{"formula": "Ni3AuIn2", "sg": "P-6m2", "case": "neutral Au-on-In antisite (9-fold site), 36-atom cell", "xc": "TM", "D(E) averaged from about 0.4 eV below to about 0.4 eV above EF [states/eV per atom]": 0.883}